With r2SCAN meta-GGA, we obtain for lutetium replacing yttrium (Lu_Y) in Cu₂MgY₂ [P4/mbm] (6.25% Lu substitution) a cell length a of 7.622 angstrom, a cell length c of 3.696 angstrom, a ⟨dNN⟩ (dopant site, 6-fold coordination) of 2.875 angstrom and a lattice volume change on a per-atom basis of -0.377 %.
With r2SCAN meta-GGA, we obtain for Zn substituting for In in Sr2MgIn2 [P4/mbm] (1 in 12) a cell length a of 7.988 angstrom, a cell length c of 5.194 angstrom, a ⟨dNN⟩ (dopant site, 9-fold coordination) of 3.331 angstrom and a lattice volume change on a per-atom basis of -0.823 %.
With r2SCAN meta-GGA, we obtain for Zr2Ti3Ni2 [C2/m] a cell length a of 10.26 angstrom, a unit-cell parameter b of 3.971 angstrom, a cell length c of 6.679 angstrom, a crystal density of 6.189 g/cm³, a mean nearest-neighbour distance of 2.479 angstrom and a cell angle beta (conventional cell) of 119.0 °.
Calculations on MgO₄Zn₃ [C2/m] with HSE06 hybrid DFT yield a cell length a of 11.10 angstrom, a unit-cell parameter b of 6.515 angstrom, a cell length c of 5.545 angstrom, a crystal density of 4.712 g/cm³, a mean nearest-neighbour distance of 1.951 angstrom and a cell angle beta (conventional cell) of 90.05 °.
With r²SCAN+rVV10, we obtain for zirconium replacing antimony (Zr_Sb) (site 2 of 2) in hexagonal GeSb₄Te₇ (substituted fraction x = 1/16) a cell length a of 4.274 angstrom, a cell length c of 24.05 angstrom, a ⟨dNN⟩ (dopant site, 6-fold coordination) of 2.933 angstrom and a lattice volume change on a per-atom basis of -0.101 %.
Calculations on tin replacing antimony (Sn_Sb) (site 2 of 2) in AsB₆P₃Sb₂ [Cm] (substituted fraction x = 1/12) with r2SCAN meta-GGA yield a cell length a of 11.26 angstrom, a unit-cell parameter b of 3.381 angstrom, a cell length c of 9.717 angstrom, a ⟨dNN⟩ (dopant site, 4-fold coordination) of 2.241 angstrom and a lattice volume change on a per-atom basis of -0.087 %.
Calculations on CaNb₂Ru₃ [P4/mmm] with r2SCAN meta-GGA yield a cell length a of 3.185 angstrom and a cell length c of 10.18 angstrom.
Calculations on sulfur replacing nitrogen (S_N) in CMoNTi [P6₃mc] (substituted fraction x = 1/8) with GGA-PBEsol yield a cell length a of 2.922 angstrom, a cell length c of 11.17 angstrom, a ⟨dNN⟩ (dopant site, 6-fold coordination) of 2.339 angstrom and a lattice volume change on a per-atom basis of 3.107 %.
Calculations on K2LiScCl6 [I4/m] with HSE06 hybrid DFT yield a cell length a of 7.002 angstrom, a cell length c of 10.29 angstrom, a crystal density of 2.256 g/cm³, a mean nearest-neighbour distance of 2.647 angstrom and a shortest interatomic contact of 2.485 angstrom.
Calculations on CsAgCdTe2 [I-4m2] with r2SCAN meta-GGA yield a cell length a of 4.637 angstrom and a cell length c of 16.00 angstrom.
With GGA-PBEsol, we obtain for a (110) film of CaY2Ru (about 10 Å thick (on the ordered crystal's own axes)) a cell length a of 4.811 angstrom, a unit-cell parameter b of 9.441 angstrom, a mean nearest-neighbour distance of 2.977 angstrom and a thickness between the outermost atoms of 8.077 angstrom.
With r2SCAN meta-GGA, we obtain for Cr substituting for V in VMoRu [P4/nmm] (1 in 8) a cell length a of 3.027 angstrom, a cell length c of 9.266 angstrom, a ⟨dNN⟩ (dopant site, 8-fold coordination) of 2.571 angstrom and a lattice volume change on a per-atom basis of -0.364 %.